Computed values

| Compound | Space group | System | Functional | Result |
|---|---|---|---|---|
| Ti5NbC5 | Cm | spin-orbit: if heavy | anisotropic Eliashberg theory in r2SCAN | superconducting temperature by anisotropic Eliashberg theory in r2SCAN, with any correction for spin-orbit coupling 0.0 K |
| Sr2Au2Sn | P4/mbm | - | r2SCAN+rVV10 | shear modulus 14 GPa; Young's modulus 39 GPa |
| Al2TeSe2(201) surface | Cc | - | r2SCAN+rVV10 | surface energy 0.45 J/m² |
| Dy4Rh7Ge6 | Im-3m | - | r2SCAN | formation energy -1.02 eV per atom |
| Cr2Mn3Ga | P4/mmm | - | r2SCAN, from the optical spectrum | plasma energy of the free electrons 4.12 eV |
| HfAl2 | Fd-3m | - | r2SCAN | shear modulus 107 GPa; Young's modulus 250 GPa |
| pseudowollastonite-type barium germanate | C2/c | - | r2SCAN | bulk modulus 63 GPa |
| ordered Mg0.75Zn0.25O | Pm-3m | - | r2SCAN | volume 9.4 Å³ per atom |
| AgAl3Sb2Te2 | P-4m2 | - | PBEsol, with the gap widened to HSE06's | electronic permittivity with the gap widened to HSE06's 8.7; static permittivity with the gap widened to HSE06's 10.3 |
| chalcopyrite CuGaSe2 | I-42d | temperature: 300 | r2SCAN | lattice thermal conductivity in its best direction at 300 K by the Boltzmann equation in r2SCAN 8.70 W/(m K); mean lattice thermal conductivity with one isotope of each element at 300 K by the Boltzmann equation in r2SCAN 8.32 W/(m K); share of the heat-carrying phonons' scattering that is by four-phonon collisions at 300 K by the Boltzmann equation in r2SCAN 15.8 %; free path beyond which half of the heat is carried at 300 K by the Boltzmann equation in r2SCAN 287.4 nm; lattice thermal conductivity along a at 300 K by the Boltzmann equation in r2SCAN 8.02 W/(m K); lattice thermal conductivity along b at 300 K by the Boltzmann equation in r2SCAN 8.02 W/(m K) |
| Ba3CaSi2 | P21/m | - | optB86b-vdW | formation energy -0.46 eV per atom |
| Ba2CuO2Br | R-3m | - | HSE06 | computed band gap 3.90 eV |